Computed values

- Mn3FeSn2F12 (C2): HSE ΔH$_{f}$ -2.6 eV/atom
- orthorhombic tin silicide (SnSi$_{2}$) (Pmna, No. 53), uniaxial [010] strain of +3%: GGA-PBEsol theoretical energy gap 0.0 eV